* Ba2CaBi2 (Cmc21), holes: HSE06 + spin-orbit coupling Seebeck coefficient S at T = 600 K and doping concentration 1e+18 cm⁻³ 569 uV/K, Seebeck coefficient S at T = 600 K and doping concentration 1e+19 cm⁻³ 373 uV/K, Seebeck coefficient S at T = 600 K and doping concentration 1e+20 cm⁻³ 190 uV/K, Seebeck coefficient S at T = 600 K and doping concentration 1e+21 cm⁻³ 57 uV/K
* MgZn2WN4 (I-42m), electrons: r2SCAN + spin-orbit coupling Seebeck coefficient S at T = 600 K and doping concentration 1e+18 cm⁻³ -558 uV/K, Seebeck coefficient S at T = 600 K and doping concentration 1e+19 cm⁻³ -362 uV/K, Seebeck coefficient S at T = 600 K and doping concentration 1e+20 cm⁻³ -181 uV/K, Seebeck coefficient S at T = 600 K and doping concentration 1e+21 cm⁻³ -82 uV/K
* BiTaO4 (I41/a), electrons: r2SCAN + spin-orbit coupling Seebeck coefficient S at T = 600 K and doping concentration 1e+18 cm⁻³ -821 uV/K, Seebeck coefficient S at T = 600 K and doping concentration 1e+19 cm⁻³ -622 uV/K, Seebeck coefficient S at T = 600 K and doping concentration 1e+20 cm⁻³ -424 uV/K, Seebeck coefficient S at T = 600 K and doping concentration 1e+21 cm⁻³ -228 uV/K
* Mg3Ta6O11 (P-3m1, #164), hole carriers: r2SCAN + spin-orbit coupling (remark: The undoped crystal's own electrons and holes change the coefficient by 10 μV/K or more up to 10¹⁹ per cm³ at 600 K and up to 10²⁰ at 900 K, and the second set's often at heavier doping and lower temperature too. Those values, of which some even have their sign reversed, hang on the gap, and on giving electrons and holes the same relaxation time. r2SCAN usually makes a gap too narrow. HSE06 gives these bands a gap of 1.17 eV) Seebeck coefficient S at T = 600 K and doping concentration 1e+18 cm⁻³ 33 uV/K, Seebeck coefficient S at T = 600 K and doping concentration 1e+19 cm⁻³ 397 uV/K, Seebeck coefficient S at T = 600 K and doping concentration 1e+20 cm⁻³ 265 uV/K, Seebeck coefficient S at T = 600 K and doping concentration 1e+21 cm⁻³ 108 uV/K